Computed values

Calculations on a V_Ga⁰ center (site 5 of 8) in Ga8TeSe5S2 in Pm, No. 6 (32 atoms per supercell) with r2SCAN+D3(BJ) yield an average displacement of first-nearest-neighbor atoms away from the defect site of -0.239 Å and a largest host-atom relaxation distance of 1.268 Å. Calculations on a V_Sc⁰ center in Sc2Te3 (scandium telluride) in Immm, No. 71 (45 atoms per supercell) with PBEsol yield an average displacement of first-nearest-neighbor atoms away from the defect site of -0.075 Å and a largest host-atom relaxation distance of 0.212 Å. With r2SCAN, we obtain for a V_Zn⁰ center (8-fold site) in Y4Zn3In intermetallic in R-3m, No. 166 (32 atoms per supercell) an average displacement of first-nearest-neighbor atoms away from the defect site of -0.025 Å and a largest host-atom relaxation distance of 0.073 Å. With r2SCAN, we obtain for a V_Se⁰ center (site 1 of 3) in Pb7S2Se5 in C2/m, No. 12 (42 atoms per supercell) an average displacement of first-nearest-neighbor atoms away from the defect site of -0.113 Å and a largest host-atom relaxation distance of 0.153 Å. With r2SCAN, we obtain for a neutral Mg-on-Ir antisite (14-fold site) in Mg2Ir5B2As in P4/mbm (40-atom cell) (remark: doubtful: the result may have an error that comes from the set-up or the analysis) an average displacement of first-nearest-neighbor atoms away from the defect site of 0.100 Å. With r2SCAN+D3(BJ), we obtain for a neutral S-on-Pt antisite in ZrPtSSe3 in Pm (24-atom cell) an average displacement of first-nearest-neighbor atoms away from the defect site of 0.059 Å and a largest host-atom relaxation distance of 0.110 Å. Calculations on a neutral S-on-Ag antisite in Sc2Ag2SnS6 in C2/m (33-atom cell) with r2SCAN yield an average displacement of first-nearest-neighbor atoms away from the defect site of 0.065 Å and a largest host-atom relaxation distance of 0.530 Å. With r2SCAN, we obtain for an Al_La⁰ center in La2Ag3GaAl4 intermetallic in P-4m2, No. 115 (30 atoms per supercell) an average displacement of first-nearest-neighbor atoms away from the defect site of -0.011 Å and a largest host-atom relaxation distance of 0.279 Å. With r2SCAN, we obtain for a V_Pd⁰ center (next to 2 Co, 6 Ni and 5 Pd) in Co3Pd2Ni5 intermetallic in Cm, No. 8 (30 atoms per supercell) an average displacement of first-nearest-neighbor atoms away from the defect site of -0.039 Å and a largest host-atom relaxation distance of 0.098 Å. Calculations on a V_Mo⁰ center (6-fold site) in Mo10Si5P in C2, No. 5 (32 atoms per supercell) with r2SCAN yield an average displacement of first-nearest-neighbor atoms away from the defect site of -0.178 Å and a largest host-atom relaxation distance of 0.245 Å. Calculations on a neutral Zr vacancy (site 1 of 2) in Zr3TaN4 in R-3m (32-atom cell) with r2SCAN yield an average displacement of first-nearest-neighbor atoms away from the defect site of 0.103 Å and a largest host-atom relaxation distance of 0.152 Å. With r2SCAN, we obtain for a neutral Ir-on-Pt antisite (site 2 of 3) in IrPt3Ge4 in Pm (32-atom cell) an average displacement of first-nearest-neighbor atoms away from the defect site of -0.020 Å and a largest host-atom relaxation distance of 0.065 Å. With r2SCAN+rVV10, we obtain for a neutral Te vacancy (site 1 of 4) in Ge8SSe3Te4 in Pm (32-atom cell) an average displacement of first-nearest-neighbor atoms away from the defect site of -0.274 Å and a largest host-atom relaxation distance of 0.798 Å. Calculations on a neutral Ba vacancy in Ba2PdSe in R-3m (28-atom cell) with PBEsol yield an average displacement of first-nearest-neighbor atoms away from the defect site of 0.201 Å and a largest host-atom relaxation distance of 0.219 Å. With r2SCAN, we obtain for a V_Y⁰ center in YRh3Cu2 intermetallic in P6/mmm, No. 191 (36 atoms per supercell) an average displacement of first-nearest-neighbor atoms away from the defect site of -0.049 Å and a largest host-atom relaxation distance of 0.231 Å. With r2SCAN, we obtain for a V_Ir⁰ center (site 2 of 2) in Mg3Ir2ZnSi2 (magnesium iridium zinc silicide) in P3m1, No. 156 (32 atoms per supercell) an average displacement of first-nearest-neighbor atoms away from the defect site of 0.072 Å and a largest host-atom relaxation distance of 0.092 Å.